Calculations on C on O's site next to Ta on Hf's site in HfO2 (Pca21) (charge 0, spin 1/2, on the O site with 3 Hf at a mean 2.10 Å, about C1 symmetry, nucleus: O with 2 Hf at 2.05 to 2.16 Å and 1 Ta at 2.11 Å, 2.69 Å from the atom with the most spin) with r²SCAN on HSE06 geometries (remark: this charge is never the stable one; the electron may be partly the host's own; in a test radical the isotropic part was over 25% off the all-electron value) yield a ¹⁷O isotropic hyperfine coupling constant of -11.5 MHz and a uniaxial hyperfine constant b of the oxygen-17 nucleus (A∥ = a + 2b) of -6.91 MHz. Calculations on the (Mg_Zr + Ta_Zr) complex in monoclinic zirconium dioxide (P21/c) (charge -2, spin 1/2, about C1 symmetry, nucleus: O with 1 Ta at 2.02 Å and 2 Zr at 2.09 to 2.14 Å, 2.02 Å from the atom with the most spin) with DD-PBE0 on HSE06 geometries yield a ¹⁷O isotropic hyperfine coupling constant of 3.52 MHz, a uniaxial hyperfine constant b of the oxygen-17 nucleus (A∥ = a + 2b) of -2.61 MHz, a ¹⁷O NQCC of -1.54 MHz and an integrated spin magnetization in the atom's Voronoi volume of 0.031 electrons. With DD-PBE0 on HSE06 geometries, we obtain for the (N_O + v_Al) complex in theta-aluminum oxide (charge 0, spin 1, on the Al site with 4 O at a mean 1.77 Å and the O site with 3 Al at a mean 1.83 Å, about Cs symmetry, nucleus: O with 1 N at 1.27 Å and 2 Al at 1.94 to 1.95 Å, 1.27 Å from the atom with the most spin) a ¹⁷O isotropic hyperfine coupling constant of -30.1 MHz, a uniaxial hyperfine constant b of the oxygen-17 nucleus (A∥ = a + 2b) of 16.1 MHz, a ¹⁷O NQCC of -8.68 MHz and an integrated spin magnetization in the atom's Voronoi volume of 0.334 electrons. Calculations on Mg on Hf's site next to W on Hf's site in HfZrO4 (Pc) (polar orthorhombic phase, Hf and Zr in alternate (001) planes, charge +1, spin 1/2, about C1 symmetry, nucleus: O with 2 Hf at 2.02 to 2.20 Å and 1 Zr at 2.16 Å, 2.64 Å from the atom with the most spin) with PBEsol on HSE06 geometries yield a ¹⁷O isotropic hyperfine coupling constant of -7.25 MHz, a uniaxial hyperfine constant b of the oxygen-17 nucleus (A∥ = a + 2b) of -15.4 MHz, a ¹⁷O NQCC of 1.58 MHz and an integrated spin magnetization in the atom's Voronoi volume of 0.097 electrons. With PBEsol on HSE06 geometries, we obtain for Ti_Ga in β-gallium(III) oxide (charge 0, spin 1/2, on the Ga site with 6 O at a mean 2.00 Å, about Cs symmetry, nucleus: O with 3 Ga at 1.86 to 2.05 Å and 1 Ti at 2.14 Å, 2.14 Å from the atom with the most spin, mean of 2 alike) a ¹⁷O isotropic hyperfine coupling constant of -7.56 MHz, a uniaxial hyperfine constant b of the oxygen-17 nucleus (A∥ = a + 2b) of -0.99 MHz, a ¹⁷O NQCC of -2.65 MHz and an integrated spin magnetization in the atom's Voronoi volume of 0.014 electrons.